Computed values

| Formula | Space group | System | Theory | Remark | Result |
|---|---|---|---|---|---|
| dissociation of OsS₂ into OsS and S in the gas phase | - | - | PBE0-D3(BJ)//ωB97X-D3(BJ) | not checked against measurements | bond dissociation energy (BDE) at 0 K 4.92 eV |
| H at the Σ5 (210)[001] symmetric tilt grain boundary in fcc Cu | - | 1.17 solute atoms per nm² | DFT (PBEsol) | the same calculation in r2SCAN missed its lab check | min. E_seg, E(most stable segregation site) − E(most stable site in bulk Cu) -0.26 eV |
| amorphous In-Ga-Zn oxide (In:Ga:Zn = 1:3:6) | - | Ga atom (bonded to 4 O; 2.36 Å from the defect) at interstitial H (charge +1; as a hydroxyl; nearest metals Ga at 2.4 Å, Zn at 2.6 Å, Zn at 2.7 Å, Zn at 2.8 Å and Ga at 3.2 Å) | LAK on r2SCAN geometries | such values missed their lab check; a learned potential made the glass | C_Q(⁷¹Ga) 12.1 MHz |
| clean NiAl(110) surface | - | C atom (in CH3; bonded to 3 H, and to Al and 2 Ni of the surface) of reacted ZnMe2 (split into CH3Zn (on Al and Ni) and CH3 (on Al and Ni)), coverage 1.08 per nm² | RPBE ΔSCF on r2SCAN+rVV10 geometries | its lab check passed, but had no case like this; other products may be lower | C 1s core-level binding energy relative to E_F (calibrated against one experimental peak) 284.09 eV |
| the reaction CpH* → (Cp)* + H* on Si-terminated tetragonal MoSi2(112) | - | - | harmonic transition-state theory on r2SCAN+rVV10//rev-vdW-DF2 | the same calculation in rev-vdW-DF2 missed its lab check on barriers | log10 of the forward rate constant in s⁻¹ at 200 °C 1.7; log10 of the forward rate constant in s⁻¹ at 300 °C 3.8; log10 of the forward rate constant in s⁻¹ at 400 °C 5.3; log10 of the reactive sticking coefficient at 300 °C 0.0 |
| Si(OEt)4 adsorbed on bare Si(100), with buckled dimers (p(2×2)) | - | coverage 0.85 per nm², intact | r2SCAN+rVV10 | at best metastable, as a reacted form is lower in r2SCAN+rVV10 | energy cost of deforming the surface to its adsorbed geometry 0.28 eV; E(adsorbate in adsorbed geometry) − E(relaxed free adsorbate) 0.45 eV; interaction energy of the deformed adsorbate and surface -2.33 eV; nonlocal dispersion component of E_ads -0.69 eV |
| ZrN | Fm-3m | Cu migration by the interstitial mechanism | RPBE on r2SCAN geometries | not checked against measurements | E_m (3D) 0.90 eV; transition-state solution energy of Cu, highest saddle, vs. elemental bulk Cu 7.84 eV; energy cost of the true interstitial over the most stable form, where it replaces a host atom on its site 0.19 eV; migration barrier for purely interstitial diffusion, without occupying a host lattice site 0.71 eV |
| bare α-quartz SiO2(0001), closed by siloxane bridges | - | etch step (*O)4Si + HF(g) + H2O(g) → (*O)3SiF + *OH + H2O(g) (HF breaking the Si-O back bond, with H2O as the proton's relay), 1.44 nm² cell | r2SCAN+rVV10 | not checked against measurements | simultaneous adsorption energy of both reactant molecules (below zero when bound) -0.85 eV; ΔE_r for the most favorable site identified (isolated reactants → isolated products) -1.14 eV |
| wurtzite ZnO | P63mc | interstitial Cu | DD-RSH-CAM | - | d_min(Cu–O), q = +2 1.96 Å; d_min(Cu–O), q = +1 1.79 Å |
| the reaction NH3* + O* → NH2* + OH* on Al-terminated RuAl(100) | - | - | r2SCAN+rVV10//rev-vdW-DF2 | the same calculation in rev-vdW-DF2 missed its lab check; a lower minimum lies just before the saddle; the top lies below the separated reactants or products | activation barrier from reactants adsorbed at infinite separation -0.24 eV |
| ScCu2 | I4/mmm | - | RPBE | not checked against measurements | ballistic conductance per unit area across the (001) plane 0.480 ×10¹⁵ S/m²; ballistic conductance per unit area across the (100) plane 0.519 ×10¹⁵ S/m²; ballistic conductance per unit area across the (110) plane 0.557 ×10¹⁵ S/m²; ballistic conductance per unit area across the (101) plane 0.528 ×10¹⁵ S/m²; ballistic conductance per unit area across the (111) plane 0.551 ×10¹⁵ S/m²; average Sharvin conductance per unit area over all plane orientations 0.529 ×10¹⁵ S/m² |
| amorphous InGaZnO4 | - | In atom (bonded to 5 O; 3.20 Å from the defect) at an O vacancy (charge 0; the missing O was bonded to 2 Ga and 1 Zn; nearest metals In at 2.1 Å, Zn at 2.1 Å, Ga at 2.2 Å, Ga at 2.9 Å and In at 3.2 Å) | r2SCAN meta-GGA | such values missed their lab check, which had only other elements; a learned potential made the glass | ¹¹⁵In NMR quadrupolar coupling parameter C_Q 155 MHz; EFG asymmetry parameter η 0.68 |
| Ag-for-W substitution in a freestanding 2H-phase WS₂ monolayer | - | - | r2SCAN+rVV10 + spin-orbit coupling | such values missed their lab check | (0/+) donor level above the valence band 0.08 eV; (0/+) donor level below the conduction band 1.63 eV; defect level ε(+1/0) with respect to the vacuum level -5.65 eV; (−/0) acceptor level above the valence band 1.09 eV; (−/0) acceptor level below the conduction band 0.62 eV; defect level ε(0/-1) with respect to the vacuum level -4.63 eV |
| a-Si₂N₂O | - | reaction Si-O + NH3 → Si-NH2 + H-O of one molecule with one Si-O bond, at one 1.61 Å bond picked as typical, with the attacked Si bonded to 1 O and 3 N, and the leaving O to 2 Si at an angle of 163° to the bond | rev-vdW-DF2 on r2SCAN+rVV10 geometries | barely checked against measurements; a learned potential made the glass; other bonds change too; probably about 0.2 eV too low, to judge by coupled cluster on molecules; the highest of 2 saddles; includes the molecule's move from another atom, where it may react more easily; a higher saddle may lie on the way | E_a (from the molecule's lowest state next to the bond) 3.44 eV |
| ditantalum silicide | I4/mcm, no. 140 | disorder due to antisite defects, long-range order parameter 0.74, where 1 is ordered and 0 random | r2SCAN on PBEsol geometries | - | DOS at E_F 0.55 states/(eV atom); per-atom energy increase over the pristine crystal 0.264 eV/atom |
| a 3-atom Ir cluster on a free monolayer of MoS2, with one top S in 16 missing | - | lowest form found, unreacted with the surface | r2SCAN+rVV10 | this method missed its lab check | energy per atom relative to the bulk metal 2.25 eV; binding energy per atom relative to free atoms (positive = bound) 5.33 eV |
| the (110) surface of non-polar orthorhombic (Pbcn) ZrO2 | - | bare, lowest termination found | r2SCAN+rVV10 | not checked against measurements; the Pbcn crystal isn't quite a minimum | surface energy 1.66 J/m² |
| single gas-phase pair of neutral Sc and Tc atoms | - | lowest electronic state found, positive if the Tc end is positive | scalar-relativistic r2SCAN | - | dipole moment with the atoms 0.25 Å apart 1.78 D; dipole moment with the atoms 0.3 Å apart 1.10 D; dipole moment with the atoms 0.35 Å apart -0.90 D; dipole moment with the atoms 0.4 Å apart -1.77 D; dipole moment with the atoms 0.45 Å apart -3.53 D; dipole moment with the atoms 0.5 Å apart -4.84 D |
| Mo (110), bare | - | reaction Hf(NMe2)4 → C8H23HfN4* + H* (by C-H scission; Hf(NMe2)4 = tetrakis(dimethylamido)hafnium) at a full inhibitor layer of aniline (bound by aniline → C6H6N* + ½ H2; 2.6 per nm²), less one molecule per cell,, 1.54 nm² cell, gas at 10 Pa | transition-state theory on rev-vdW-DF2//r2SCAN+rVV10 | not checked against measurements; assumes that the H is carried off; with estimated vibrations | log10 of the site-normalised net rate (s⁻¹) at 150 °C, parallel reactions not considered 0.1; log10 of the site-normalised net rate (s⁻¹) at 250 °C, parallel reactions not considered -1.1; log10 of the site-normalised net rate (s⁻¹) at 350 °C, parallel reactions not considered -1.9 |
| transition structure for gas-phase silyl-group transfer between SnCl₄ and Si₂H₆ to form Sn(SiH₃)Cl₃ and SiH₃Cl | - | singlet path | ωB97X-D3(BJ) | - | absolute frequency of the imaginary mode 262 1/cm; bond length d_Sn–Si of the additional bond between the two reacting species 2.91 Å; Mayer bond order of the additional Sn–Si bond between the two reactants 0.29; sum of Hirshfeld atomic charges Σq over the fragment from reactant 1 -0.20 e |
| hafnium mononitride | Fm3̄m, no. 225 | vacancy-mediated manganese diffusion, on Hf's site, paired with a vacancy of Hf | RPBE on r2SCAN geometries | the same calculation in r2SCAN missed its lab check | activation energy of diffusion at a fixed vacancy concentration 3.15 eV |
| hydrogenated amorphous SiC with 42 atomic percent hydrogen (simulated as Si₄₀C₄₄H₆₀) | - | reaction Si-Si + HCl → Si-Cl + H-Si of one molecule with one Si-Si bond, at one 2.39 Å bond picked as typical, with the attacked Si bonded to 2 C and 2 Si, and the leaving Si to 1 H, 2 C and 1 Si at angles of 98°, 116° and 116° to the bond, with the molecule beside it, before it reacts | r2SCAN+rVV10 | the glass is a bond-switching model | q_Bader(attacked Si) 1.58 e; Bader charge of the leaving silicon 2.00 e; atoms-in-molecules (AIM) net charge of the molecule's chlorine -0.38 e; Bader charge q(H) of the transferred atom 0.33 e |
| amorphous Al2O3 with 7.2 OH per nm² | - | inhibitor layer of chlorotrimethylsilane (bound by SiMe3Cl + H* → SiC3H9* + HCl), 1.11 nm² cell | optB88-vdW//r2SCAN+rVV10 | r2SCAN+rVV10 missed its lab check on layers' densities and losses; one patch of a glass that a learned potential made; the slab has a lower form | reaction energy per newly adsorbed molecule as the surface density rises from 0 to 0.9 molecules/nm² -0.49 eV; reaction energy per newly adsorbed molecule as the surface density rises from 0.9 to 1.8 molecules/nm² -0.52 eV; reaction energy per newly adsorbed molecule as the surface density rises from 1.8 to 2.7 molecules/nm² -0.46 eV; reaction energy per newly adsorbed molecule as the surface density rises from 2.7 to 3.6 molecules/nm² 0.31 eV |
| gaseous AuBr | - | - | PBE0-D3(BJ) | - | R(Au-Br), central atom-ligand 2.335 Å; intrinsic atomic orbital charge on the central Au 0.36 e; QTAIM atomic charge q(Au) at the central atom 0.26 e |